First-principles data

Q: What does DFT-r2SCAN give for tetragonal scandium nickel antimonide (Sc2Ni2Sb) [P4/mbm, No. 127]?
A: The bulk modulus B is 111 GPa.

Task: estimate the DFT-r2SCAN result for MgZrN2 [R-3m].
Answer: bulk modulus B 190 GPa

Q: What does DFT-r2SCAN give for Mn2VSi [Fm-3m]?
A: The bulk modulus B is 255 GPa.

Task: estimate the r²SCAN+rVV10 result for triclinic sodium nickel cobalt oxide (Na3Ni11Co3O28) [P1, No. 1].
Answer: bulk modulus B 92 GPa

Task: estimate the DFT-r2SCAN result for orthorhombic silver palladium oxide (Ag2PdO2) [Immm, No. 71].
Answer: bulk modulus B 106 GPa

Task: estimate the DFT-PBE result for cubic nickel beryllium silicide (NiBeSi) [F-43m, No. 216].
Answer: bulk modulus B 145 GPa

Task: estimate the DFT-r2SCAN result for Hf2TaN3 [P63/mmc].
Answer: bulk modulus B 305 GPa

Task: estimate the DFT-r2SCAN result for Li2Mn5Al5 [P4/mmm].
Answer: bulk modulus B 68 GPa